Computed values

With r2SCAN meta-GGA, we obtain for a selenium dopant on a sulfur site (site 3 of 3) in rhombohedral CdS (#160) (on 1 of 12 sublattice sites) a calculated widest gap near the Fermi level of 1.528 eV and a calculated gap between filled and empty levels of 1.528 eV. Experiment gives undoped CdS (P63mc) a band gap of 2.4 eV (bulk).

With HLE16, we obtain for a neutral vacant oxygen site (site 2 of 5) in monoclinic CrO5P (#9) (cell size N_atoms = 28) a calculated gap between filled and empty levels of 0.189 eV.

Calculations on Sr3LaPd4As4 (C2/m) with SevenNet-0 (machine-learned potential) yield a volume of 24 Å³ per atom.

With r2SCAN meta-GGA, we obtain for a slab model of the (010) surface of Pt2W (slab thickness of about 8 Å) a density of states within about 0.2 eV of the Fermi level of 0.852 states/eV per atom.

With OFR2, we obtain for substitutional hafnium in fcc Ni (on 1 of 27 sublattice sites) a density of states within about 0.4 eV of the Fermi level of 1.342 states/eV per atom, a spin polarisation near the Fermi level of -61.66 % and a largest spin moment on one atom of 0.646 μB.

With HISS, we obtain for hexagonal CrRh3 (#187) a density of states within about 0.4 eV of the Fermi level of 0.629 states/eV per atom.

With LDA+U, we obtain for a nitrogen dopant on an oxygen site (site 3 of 3) in a sheet of NpO5Se (doped with 10% nitrogen) a net spin moment of the cell of 1 μB and a largest spin moment on one atom of 1.098 μB.

Calculations on neutral oxygen in an interstitial position in tetragonal CaSbSn2 (#123) (32-site supercell, all Δμ = 0 relative to the elemental phases) with rMS-RPBEl (remark: doubtful: it includes the strain energy of another functional's geometry) yield a formation energy of -1.6 eV.

With DFT (PBEsol), we obtain for the (11-20) surface plane of hexagonal Hf2S (#194) (thickness t = 8.4 Å) a work function of 3.5 eV.

With r2SCAN+SOC, we obtain for the (001) surface plane of tetragonal GeNbSc (#139) (thickness t = 7.4 Å) a density of states within about 0.2 eV of the Fermi level of 0.527 states/eV per atom.

Calculations on Mg3IrAu2 (P4/mmm) with HSE03 yield a calculated band gap of 0.0 eV.

With DFT-LDA, we obtain for an atomically thin sheet of monoclinic Hf2S5SeSn (#8) (2L) (remark: doubtful) an ionization energy of 6.4 eV.

With DFT-LDA, we obtain for the (110) surface plane of tetragonal CuFe2Zr3 (#123) (thickness t = 6.6 Å) (remark: doubtful: it includes the strain energy of another functional's geometry) a surface energy of 2.0 J/m².

With DFT (PBEsol), we obtain for a tellurium dopant on a bromine site (site 2 of 5) in monoclinic Br9CsHf2 (#13) (on 1 of 36 sublattice sites) (remark: doubtful) a calculated widest gap near the Fermi level of 1.488 eV.

With DFT (PBEsol), we obtain for the (010) surface plane of orthorhombic OSn (#19) (thickness t = 8.2 Å) a surface energy of 0.5 J/m².

Calculations on the (100) surface plane of tetragonal InPt2Y2 (#127) (thickness t = 11.5 Å) with r2SCAN meta-GGA yield a work function of 3.2 eV.

Calculations on a neutral Hf vacancy (site 2 of 2) in MgHf3Pd12 (P4/mmm) (32-atom cell, from the pure elements) with DFT (PBEsol) yield a formation energy of 5.6 eV.

Calculations on a neutral Hf vacancy (next to 6 N) in Hf2Nb4CN5 (P3m1) (48-atom cell) with HSE03 yield a density of states within about 0.4 eV of the Fermi level of 0.198 states/eV per atom.

Calculations on the (11-20) surface of Ga2Al2P3As (P3m1) (7.8 Å film) with DFT (PBEsol) yield an ionization energy of 5.6 eV.

Calculations on a neutral vacant calcium site in cubic Ca3Ge4Ir4 (#217) (33-site supercell, all Δμ = 0 relative to the elemental phases) with r2SCAN meta-GGA yield a formation energy of 2.7 eV.

With DFT-LDA, we obtain for tetragonal Mg3Se4Zn (#121) a formation energy of -1.1 eV per atom.

Calculations on a zirconium dopant on a platinum site in Cu3Au-type Pt3V (on 1 of 24 sublattice sites) with r2SCAN meta-GGA yield a density of states within about 0.4 eV of the Fermi level of 0.838 states/eV per atom, a spin polarisation near the Fermi level of 65.31 %, a net spin moment of the cell of 13.52 μB and a largest spin moment on one atom of 1.796 μB.

With MS1, we obtain for tetragonal IrNb8 (#139) (remark: doubtful: it includes the strain energy of another functional's geometry) a formation energy of -0.2 eV per atom.

With DFT (PBEsol), we obtain for CoAl3 (P63/mmc) a formation energy of -0.4 eV per atom. Measurements on CoAl3 (phase not stated) find a formation enthalpy of -36.4 kcal/mol (298 K).